DFT results

When LaRhTeO6 [P-31c] is calculated with r2SCAN+rVV10, the r2SCAN-BTE κ$_l$ ∥ a at 300 K is 8.32 W m-1 K-1, the b-axis lattice thermal conductivity at 300 K from the Boltzmann transport equation with r2SCAN is 8.32 W m-1 K-1, the r2SCAN BTE lattice thermal conductivity along c at 300 K is 6.09 W m-1 K-1, the mean free path above which phonons carry half of the heat at 300 K (Boltzmann transport, r²SCAN) is 23.9 nm, the r2SCAN-BTE orientationally averaged lattice thermal conductivity at 300 K in the isotopically pure limit is 7.62 W m-1 K-1 and the four-phonon (4ph) share of scattering among the phonons responsible for heat transport at 300 K from the Peierls–Boltzmann equation in r2SCAN is 3.4 %.

When Ga$_2$SiS [I$\bar{4}$2d, no. 122] is calculated with r2SCAN meta-GGA, the r2SCAN-BTE κ$_l$ ∥ a at 300 K is 12.89 W m-1 K-1, the b-axis lattice thermal conductivity at 300 K from the Boltzmann transport equation with r2SCAN is 12.89 W m-1 K-1, the r2SCAN BTE lattice thermal conductivity along c at 300 K is 13.08 W m-1 K-1, the mean free path above which phonons carry half of the heat at 300 K (Boltzmann transport, r²SCAN) is 177.5 nm, the r2SCAN-BTE orientationally averaged lattice thermal conductivity at 300 K in the isotopically pure limit is 13.14 W m-1 K-1 and the four-phonon (4ph) share of scattering among the phonons responsible for heat transport at 300 K from the Peierls–Boltzmann equation in r2SCAN is 9.3 %.

When strontium metaborate (SrB$_2$O$_4$) [Pbcn, no. 60] is calculated with r2SCAN meta-GGA, the r2SCAN-BTE κ$_l$ ∥ a at 300 K is 2.44 W m-1 K-1, the b-axis lattice thermal conductivity at 300 K from the Boltzmann transport equation with r2SCAN is 9.36 W m-1 K-1, the r2SCAN BTE lattice thermal conductivity along c at 300 K is 2.11 W m-1 K-1, the mean free path above which phonons carry half of the heat at 300 K (Boltzmann transport, r²SCAN) is 6.7 nm, the r2SCAN-BTE orientationally averaged lattice thermal conductivity at 300 K in the isotopically pure limit is 4.89 W m-1 K-1 and the four-phonon (4ph) share of scattering among the phonons responsible for heat transport at 300 K from the Peierls–Boltzmann equation in r2SCAN is 23.6 %.

We ran r2SCAN meta-GGA on benitoite (BaTiSi$_3$O$_9$) and found that its r2SCAN-BTE κ$_l$ ∥ a at 300 K is 2.50 W m-1 K-1, its b-axis lattice thermal conductivity at 300 K from the Boltzmann transport equation with r2SCAN is 2.50 W m-1 K-1, its r2SCAN BTE lattice thermal conductivity along c at 300 K is 4.42 W m-1 K-1, its mean free path above which phonons carry half of the heat at 300 K (Boltzmann transport, r²SCAN) is 8.5 nm, its r2SCAN-BTE orientationally averaged lattice thermal conductivity at 300 K in the isotopically pure limit is 3.19 W m-1 K-1 and its four-phonon (4ph) share of scattering among the phonons responsible for heat transport at 300 K from the Peierls–Boltzmann equation in r2SCAN is 7.0 %.

We ran r2SCAN meta-GGA on MgZnO2 [P3m1] and found that its r2SCAN-BTE κ$_l$ ∥ a at 300 K is 51.44 W m-1 K-1, its b-axis lattice thermal conductivity at 300 K from the Boltzmann transport equation with r2SCAN is 51.44 W m-1 K-1, its r2SCAN BTE lattice thermal conductivity along c at 300 K is 36.13 W m-1 K-1, its mean free path above which phonons carry half of the heat at 300 K (Boltzmann transport, r²SCAN) is 85.6 nm, its r2SCAN-BTE orientationally averaged lattice thermal conductivity at 300 K in the isotopically pure limit is 50.48 W m-1 K-1 and its four-phonon (4ph) share of scattering among the phonons responsible for heat transport at 300 K from the Peierls–Boltzmann equation in r2SCAN is 6.7 %.

When Mg$_5$VO$_6$ [C2/m, no. 12] is calculated with r2SCAN meta-GGA (remark: without scattering by spins), the r2SCAN-BTE κ$_l$ ∥ a at 300 K is 32.48 W m-1 K-1, the b-axis lattice thermal conductivity at 300 K from the Boltzmann transport equation with r2SCAN is 28.01 W m-1 K-1, the r2SCAN BTE lattice thermal conductivity along c at 300 K is 32.04 W m-1 K-1, the r2SCAN-BTE orientationally averaged lattice thermal conductivity at 300 K in the isotopically pure limit is 32.01 W m-1 K-1 and the maximum directional lattice thermal conductivity at 300 K from the Boltzmann transport equation with r2SCAN is 33.50 W m-1 K-1.

We ran r2SCAN meta-GGA on SrMg$_3$SiN$_4$ [I4$_1$/a, no. 88] and found that its r2SCAN-BTE κ$_l$ ∥ a at 300 K is 3.53 W m-1 K-1, its b-axis lattice thermal conductivity at 300 K from the Boltzmann transport equation with r2SCAN is 3.53 W m-1 K-1, its r2SCAN BTE lattice thermal conductivity along c at 300 K is 3.55 W m-1 K-1, its mean free path above which phonons carry half of the heat at 300 K (Boltzmann transport, r²SCAN) is 49.7 nm, its r2SCAN-BTE orientationally averaged lattice thermal conductivity at 300 K in the isotopically pure limit is 3.57 W m-1 K-1 and its four-phonon (4ph) share of scattering among the phonons responsible for heat transport at 300 K from the Peierls–Boltzmann equation in r2SCAN is 7.6 %.

We ran r2SCAN meta-GGA on AgGa$_3$As$_2$Se$_2$ [P$\bar{4}$m2, no. 115] and found that its r2SCAN-BTE κ$_l$ ∥ a at 300 K is 3.09 W m-1 K-1, its b-axis lattice thermal conductivity at 300 K from the Boltzmann transport equation with r2SCAN is 3.09 W m-1 K-1, its r2SCAN BTE lattice thermal conductivity along c at 300 K is 0.95 W m-1 K-1, its mean free path above which phonons carry half of the heat at 300 K (Boltzmann transport, r²SCAN) is 13.3 nm, its r2SCAN-BTE orientationally averaged lattice thermal conductivity at 300 K in the isotopically pure limit is 2.40 W m-1 K-1 and its four-phonon (4ph) share of scattering among the phonons responsible for heat transport at 300 K from the Peierls–Boltzmann equation in r2SCAN is 22.0 %.

When Ca2NCl [R-3m] is calculated with r2SCAN meta-GGA, the r2SCAN-BTE κ$_l$ ∥ a at 300 K is 9.01 W m-1 K-1, the b-axis lattice thermal conductivity at 300 K from the Boltzmann transport equation with r2SCAN is 9.01 W m-1 K-1, the r2SCAN BTE lattice thermal conductivity along c at 300 K is 4.06 W m-1 K-1, the mean free path above which phonons carry half of the heat at 300 K (Boltzmann transport, r²SCAN) is 14.3 nm, the r2SCAN-BTE orientationally averaged lattice thermal conductivity at 300 K in the isotopically pure limit is 7.67 W m-1 K-1 and the four-phonon (4ph) share of scattering among the phonons responsible for heat transport at 300 K from the Peierls–Boltzmann equation in r2SCAN is 10.9 %.

When Si2BP [I-42d] is calculated with r2SCAN meta-GGA, the r2SCAN-BTE κ$_l$ ∥ a at 300 K is 161.65 W m-1 K-1, the b-axis lattice thermal conductivity at 300 K from the Boltzmann transport equation with r2SCAN is 161.65 W m-1 K-1, the r2SCAN BTE lattice thermal conductivity along c at 300 K is 164.60 W m-1 K-1, the mean free path above which phonons carry half of the heat at 300 K (Boltzmann transport, r²SCAN) is 461.5 nm, the r2SCAN-BTE orientationally averaged lattice thermal conductivity at 300 K in the isotopically pure limit is 173.37 W m-1 K-1 and the four-phonon (4ph) share of scattering among the phonons responsible for heat transport at 300 K from the Peierls–Boltzmann equation in r2SCAN is 4.0 %.

We ran r2SCAN meta-GGA on LuBiO$_3$ [R3c, no. 161] and found that its r2SCAN-BTE κ$_l$ ∥ a at 300 K is 3.46 W m-1 K-1, its b-axis lattice thermal conductivity at 300 K from the Boltzmann transport equation with r2SCAN is 3.46 W m-1 K-1, its r2SCAN BTE lattice thermal conductivity along c at 300 K is 3.50 W m-1 K-1, its mean free path above which phonons carry half of the heat at 300 K (Boltzmann transport, r²SCAN) is 34.6 nm, its r2SCAN-BTE orientationally averaged lattice thermal conductivity at 300 K in the isotopically pure limit is 3.47 W m-1 K-1 and its four-phonon (4ph) share of scattering among the phonons responsible for heat transport at 300 K from the Peierls–Boltzmann equation in r2SCAN is 13.2 %.

We ran r2SCAN+rVV10 on Zn$_4$Se$_3$S [R3m, no. 160] and found that its r2SCAN-BTE κ$_l$ ∥ a at 300 K is 16.94 W m-1 K-1, its b-axis lattice thermal conductivity at 300 K from the Boltzmann transport equation with r2SCAN is 16.94 W m-1 K-1, its r2SCAN BTE lattice thermal conductivity along c at 300 K is 15.27 W m-1 K-1, its mean free path above which phonons carry half of the heat at 300 K (Boltzmann transport, r²SCAN) is 240.1 nm, its r2SCAN-BTE orientationally averaged lattice thermal conductivity at 300 K in the isotopically pure limit is 17.07 W m-1 K-1 and its four-phonon (4ph) share of scattering among the phonons responsible for heat transport at 300 K from the Peierls–Boltzmann equation in r2SCAN is 16.0 %.

We ran r2SCAN+rVV10 on Mg$_2$SnSiAs$_4$ [I$\bar{4}$, no. 82] and found that its r2SCAN-BTE κ$_l$ ∥ a at 300 K is 13.28 W m-1 K-1, its b-axis lattice thermal conductivity at 300 K from the Boltzmann transport equation with r2SCAN is 13.28 W m-1 K-1, its r2SCAN BTE lattice thermal conductivity along c at 300 K is 13.38 W m-1 K-1, its mean free path above which phonons carry half of the heat at 300 K (Boltzmann transport, r²SCAN) is 217.9 nm, its r2SCAN-BTE orientationally averaged lattice thermal conductivity at 300 K in the isotopically pure limit is 13.58 W m-1 K-1 and its four-phonon (4ph) share of scattering among the phonons responsible for heat transport at 300 K from the Peierls–Boltzmann equation in r2SCAN is 10.0 %.

We ran r2SCAN meta-GGA on pyrite-type tin(IV) oxide [Pa$\bar{3}$, no. 205] and found that its r2SCAN-BTE κ$_l$ ∥ a at 300 K is 19.98 W m-1 K-1, its b-axis lattice thermal conductivity at 300 K from the Boltzmann transport equation with r2SCAN is 19.98 W m-1 K-1, its r2SCAN BTE lattice thermal conductivity along c at 300 K is 19.98 W m-1 K-1, its mean free path above which phonons carry half of the heat at 300 K (Boltzmann transport, r²SCAN) is 47.4 nm, its r2SCAN-BTE orientationally averaged lattice thermal conductivity at 300 K in the isotopically pure limit is 20.66 W m-1 K-1 and its four-phonon (4ph) share of scattering among the phonons responsible for heat transport at 300 K from the Peierls–Boltzmann equation in r2SCAN is 2.0 %. Measurements on SnO2 (rutile, P42/mnm) find a thermal conductivity of 55 W/(m K) (in the basal plane). Measurements on SnO2 (tetragonal, P42/mnm) find a thermal conductivity of 51.4 W/(m K) (single crystal, along c, 298 K, laser flash).

When CuIn$_3$P$_2$Te$_2$ [P$\bar{4}$m2, no. 115] is calculated with r2SCAN+rVV10, the r2SCAN-BTE κ$_l$ ∥ a at 300 K is 12.46 W m-1 K-1, the b-axis lattice thermal conductivity at 300 K from the Boltzmann transport equation with r2SCAN is 12.46 W m-1 K-1, the r2SCAN BTE lattice thermal conductivity along c at 300 K is 7.88 W m-1 K-1, the mean free path above which phonons carry half of the heat at 300 K (Boltzmann transport, r²SCAN) is 102.4 nm, the r2SCAN-BTE orientationally averaged lattice thermal conductivity at 300 K in the isotopically pure limit is 11.08 W m-1 K-1 and the four-phonon (4ph) share of scattering among the phonons responsible for heat transport at 300 K from the Peierls–Boltzmann equation in r2SCAN is 19.0 %.

When Bi4In2S9 [P-3c1] is calculated with r2SCAN+rVV10, the r2SCAN-BTE κ$_l$ ∥ a at 300 K is 1.22 W m-1 K-1, the b-axis lattice thermal conductivity at 300 K from the Boltzmann transport equation with r2SCAN is 1.22 W m-1 K-1, the r2SCAN BTE lattice thermal conductivity along c at 300 K is 1.44 W m-1 K-1, the mean free path above which phonons carry half of the heat at 300 K (Boltzmann transport, r²SCAN) is 25.7 nm, the r2SCAN-BTE orientationally averaged lattice thermal conductivity at 300 K in the isotopically pure limit is 1.30 W m-1 K-1 and the four-phonon (4ph) share of scattering among the phonons responsible for heat transport at 300 K from the Peierls–Boltzmann equation in r2SCAN is 8.8 %.

We ran r2SCAN meta-GGA on Sr$_6$MgSn(BO$_3$)$_6$ [R$\bar{3}$, no. 148] and found that its r2SCAN-BTE κ$_l$ ∥ a at 300 K is 1.98 W m-1 K-1, its b-axis lattice thermal conductivity at 300 K from the Boltzmann transport equation with r2SCAN is 1.98 W m-1 K-1, its r2SCAN BTE lattice thermal conductivity along c at 300 K is 2.65 W m-1 K-1, its mean free path above which phonons carry half of the heat at 300 K (Boltzmann transport, r²SCAN) is 23.2 nm, its r2SCAN-BTE orientationally averaged lattice thermal conductivity at 300 K in the isotopically pure limit is 2.22 W m-1 K-1 and its four-phonon (4ph) share of scattering among the phonons responsible for heat transport at 300 K from the Peierls–Boltzmann equation in r2SCAN is 6.5 %.

When 2H delafossite copper aluminum dioxide is calculated with r2SCAN meta-GGA, the r2SCAN-BTE κ$_l$ ∥ a at 300 K is 55.62 W m-1 K-1, the b-axis lattice thermal conductivity at 300 K from the Boltzmann transport equation with r2SCAN is 55.62 W m-1 K-1, the r2SCAN BTE lattice thermal conductivity along c at 300 K is 78.62 W m-1 K-1, the mean free path above which phonons carry half of the heat at 300 K (Boltzmann transport, r²SCAN) is 72.1 nm, the r2SCAN-BTE orientationally averaged lattice thermal conductivity at 300 K in the isotopically pure limit is 64.26 W m-1 K-1 and the four-phonon (4ph) share of scattering among the phonons responsible for heat transport at 300 K from the Peierls–Boltzmann equation in r2SCAN is 7.6 %. When CuAlO2 (delafossite, R-3m) is measured, the thermal conductivity is 3.5 W/(m K) (298 K, bulk material).

We ran r2SCAN+rVV10 on Sr$_2$CaAs$_2$ [Ibam, no. 72] and found that its r2SCAN-BTE κ$_l$ ∥ a at 300 K is 1.81 W m-1 K-1, its b-axis lattice thermal conductivity at 300 K from the Boltzmann transport equation with r2SCAN is 1.35 W m-1 K-1, its r2SCAN BTE lattice thermal conductivity along c at 300 K is 1.69 W m-1 K-1, its mean free path above which phonons carry half of the heat at 300 K (Boltzmann transport, r²SCAN) is 5.7 nm, its r2SCAN-BTE orientationally averaged lattice thermal conductivity at 300 K in the isotopically pure limit is 1.63 W m-1 K-1 and its four-phonon (4ph) share of scattering among the phonons responsible for heat transport at 300 K from the Peierls–Boltzmann equation in r2SCAN is 14.6 %.

When InGaS$_3$ [Cmc2$_1$, no. 36] is calculated with r2SCAN+rVV10, the r2SCAN-BTE κ$_l$ ∥ a at 300 K is 8.21 W m-1 K-1, the b-axis lattice thermal conductivity at 300 K from the Boltzmann transport equation with r2SCAN is 1.43 W m-1 K-1, the r2SCAN BTE lattice thermal conductivity along c at 300 K is 7.13 W m-1 K-1, the mean free path above which phonons carry half of the heat at 300 K (Boltzmann transport, r²SCAN) is 110.8 nm, the r2SCAN-BTE orientationally averaged lattice thermal conductivity at 300 K in the isotopically pure limit is 5.61 W m-1 K-1 and the four-phonon (4ph) share of scattering among the phonons responsible for heat transport at 300 K from the Peierls–Boltzmann equation in r2SCAN is 5.0 %.

When Cd4SeS3 [Pmn21] is calculated with r2SCAN meta-GGA, the r2SCAN-BTE κ$_l$ ∥ a at 300 K is 7.63 W m-1 K-1, the b-axis lattice thermal conductivity at 300 K from the Boltzmann transport equation with r2SCAN is 8.05 W m-1 K-1, the r2SCAN BTE lattice thermal conductivity along c at 300 K is 8.89 W m-1 K-1, the mean free path above which phonons carry half of the heat at 300 K (Boltzmann transport, r²SCAN) is 251.5 nm, the r2SCAN-BTE orientationally averaged lattice thermal conductivity at 300 K in the isotopically pure limit is 8.36 W m-1 K-1 and the four-phonon (4ph) share of scattering among the phonons responsible for heat transport at 300 K from the Peierls–Boltzmann equation in r2SCAN is 30.4 %.

We ran r2SCAN+rVV10 on MgCd$_3$Se$_4$ [P$\bar{4}$3m, no. 215] and found that its r2SCAN-BTE κ$_l$ ∥ a at 300 K is 4.73 W m-1 K-1, its b-axis lattice thermal conductivity at 300 K from the Boltzmann transport equation with r2SCAN is 4.73 W m-1 K-1, its r2SCAN BTE lattice thermal conductivity along c at 300 K is 4.73 W m-1 K-1, its mean free path above which phonons carry half of the heat at 300 K (Boltzmann transport, r²SCAN) is 100.6 nm, its r2SCAN-BTE orientationally averaged lattice thermal conductivity at 300 K in the isotopically pure limit is 4.80 W m-1 K-1 and its four-phonon (4ph) share of scattering among the phonons responsible for heat transport at 300 K from the Peierls–Boltzmann equation in r2SCAN is 25.5 %.

We ran r2SCAN meta-GGA on AgMg2F5 [Cmcm] and found that its r2SCAN-BTE κ$_l$ ∥ a at 300 K is 4.47 W m-1 K-1, its b-axis lattice thermal conductivity at 300 K from the Boltzmann transport equation with r2SCAN is 3.13 W m-1 K-1, its r2SCAN BTE lattice thermal conductivity along c at 300 K is 3.38 W m-1 K-1, its mean free path above which phonons carry half of the heat at 300 K (Boltzmann transport, r²SCAN) is 16.1 nm, its r2SCAN-BTE orientationally averaged lattice thermal conductivity at 300 K in the isotopically pure limit is 3.67 W m-1 K-1 and its four-phonon (4ph) share of scattering among the phonons responsible for heat transport at 300 K from the Peierls–Boltzmann equation in r2SCAN is 15.2 %.

We ran r2SCAN meta-GGA on reidite (ZrSiO4) [I41/a] and found that its r2SCAN-BTE κ$_l$ ∥ a at 300 K is 18.24 W m-1 K-1, its b-axis lattice thermal conductivity at 300 K from the Boltzmann transport equation with r2SCAN is 18.24 W m-1 K-1, its r2SCAN BTE lattice thermal conductivity along c at 300 K is 12.13 W m-1 K-1, its mean free path above which phonons carry half of the heat at 300 K (Boltzmann transport, r²SCAN) is 53.3 nm, its r2SCAN-BTE orientationally averaged lattice thermal conductivity at 300 K in the isotopically pure limit is 16.52 W m-1 K-1 and its four-phonon (4ph) share of scattering among the phonons responsible for heat transport at 300 K from the Peierls–Boltzmann equation in r2SCAN is 1.9 %. In the lab, ZrSiO4 (zircon, I41/amd) shows a thermal conductivity of 0.0401 W/(cm K) (single crystal, in the basal plane, 318.7 K, natural crystal with some impurity) and a thermal conductivity of 4.05 W/(m K) (single crystal, along c, 311 K, natural mineral, high vacuum apparatus).